Crystal; Case; Functional; Remark; Segregation energy relative to the film center (negative = favorable) [eV per Al]
free-standing ZrO₂ slab (parent phase: monoclinic P21/c, orientation: (001), cation layers: 6); 2×1 cell, bare, doped with 1 Al for Zr and 1 interstitial H per 54 Å² cell, dopants in the second cation layer; one-shot HSE06 on r²SCAN+rVV10 orbitals and geometries; the same calculation in r2SCAN+rVV10 missed its lab check; -0.852
a free-standing (110) film of 6 cation layers cut from rutile (P42/mnm) GeO2; 2×1 cell, bare, doped with 2 Al for Ge and 1 O vacancy per 36 Å² cell, dopants in the second cation layer; r²SCAN on r²SCAN+rVV10 geometries; the same calculation in r2SCAN+rVV10 missed its lab check; -0.155
slab model of the antipolar orthorhombic Pbca HfO₂ (001) surface (free-standing, 6 cation layers); indexed on a 10.0 × 5.2 × 5.0 Å cell, bare, doped with 2 Al for Hf and 1 O vacancy per 52 Å² cell, dopants in the outermost cation layer; r²SCAN on r²SCAN+rVV10 geometries; "the same calculation in r2SCAN+rVV10 missed its lab check; the doped film is only metastable with the dopants in the middle"; -1.291